First-principles data

| Compound | Symmetry | System | Method | E_vac − E_CBM [eV] |
|---|---|---|---|---|
| HgCdS₂(010) surface | #31 | HgS-terminated, with HgS beneath, from the bulk band edges | hybrid DFT (HSE06) | 5.10 |